Simulation summary

Within r2SCAN, of the electrons alone, at long wavelengths, BaBC₃N₃(CN) [C2/m, monoclinic] is found to have an index of refraction of 1.613 and a Δn of 0.028.
Tl₄CaF₆ [R3̄c, rhombohedral] was studied in r2SCAN, of the electrons alone, at long wavelengths, where its index of refraction equals 1.850 and its Δn equals 0.002.